Computed values

PBE+D3(BJ) gives WMoS3Se (#156) ((0001) plane strained biaxially by -1%) an atomic volume of 18 Å³ per atom. LDA predicts that hcp Ru (#194) has a frequency of the lowest Γ-point optical mode (negative values denote imaginary frequencies) of 201.4 cm-1.